First-principles data

Calculations on K2PdTeSe [Imm2, orthorhombic] with HSE06 with spin-orbit coupling yield a HSE06 overall share of valence-band-edge spins along a single axis of 99 %, a valence-band-edge valley splitting calculated with HSE06 of 0.000 meV and a Rashba-like share of the spin pattern at the top of the valence band (HSE06 hybrid functional) of 57 %.